Compound & Space group & Case & Theory & Remark & Result \\
\hline
boron nitride & F-43m & B knock-on, PKA coordinated by 4 N, 184-atom supercell, 0 K, recoil direction [-1 -0.72 0.65], 11° from the direction to a bonded neighbor, impact parameter 0.3 Å with the N atom 1.5 Å ahead & r2SCAN molecular dynamics & not checked against measurements & threshold displacement energy for any permanent damage 34.2 eV; minimum recoil energy to create a vacancy–interstitial pair of either the recoiling atom or another atom 34.2 eV \\
antimony telluride & - & Te knock-on, tetradymite-type host, struck atom bonded to 3 Sb, 140-atom supercell, 0 K, lattice from r2SCAN+rVV10, kick about 3° from [0001], 53° from a neighbour bond, straight-line path 2.3 Å from the Te atom 3.8 Å ahead & r2SCAN molecular dynamics & not checked against measurements; an atom ends near the limit at which its site counts as vacant & minimum recoil energy to create a vacancy–interstitial pair of either the recoiling atom or another atom 11.4 eV \\
disilicon dinitride oxide & - & O knock-on, sinoite, lattice axes ordered c < b < a, site with 2 bonds to Si, 200-atom cell, 0 K, primary knock-on directed roughly 3° off one of its bonds, towards the atom at its other end, 3° from the nearest bond direction, 84° from the c axis, line passing 0.1 Å from the Si atom 1.6 Å ahead & r2SCAN molecular dynamics & this method missed its lab check in oxides; the pseudopotentials are a few % off in the closest collision; a lower window of damage may have been missed & threshold displacement energy for any permanent damage 49.1 eV; minimum recoil energy to create a vacancy–interstitial pair of either the recoiling atom or another atom 49.1 eV \\
silicon carbide & P6$_3$mc & C knock-on, polytype 4H, PKA site: one of the inequivalent sites, coordination: 4 Si, cell: 192 atoms, 0 K, recoil angle: ~3° to [10-10] and 59° to a bonded neighbor's direction, impact parameter: 0.7 Å to Si at 3.5 Å along the recoil axis & r2SCAN molecular dynamics & not checked against measurements & threshold displacement energy for any permanent damage 31.1 eV; minimum recoil energy to create a vacancy–interstitial pair of either the recoiling atom or another atom 31.1 eV \\